low-density amorphous InGaZnO4 (5.24 g/cm³), In atom (with a share of the trapped electrons; neighbours O at 2.15, 2.23 and 2.40 Å; nearest metal Zn at 2.63 Å; 3.1 Å from the defect) at interstitial H (charge -1; as a hydroxyl; nearest metals Zn at 2.4 Å, Zn at 2.5 Å, Zn at 2.6 Å, In at 3.1 Å and Ga at 3.3 Å) / LAK on r2SCAN geometries (remark: such values missed their lab check, which had only other elements; a learned potential made the glass; metals trap two of the electrons, and in HSE06 such forms are almost never as stable as charge +1; includes a lasting rearrangement of the glass; the sign means little, as η is near 1) / C_Q(¹¹⁵In): -348 MHz / quadrupolar asymmetry: 0.93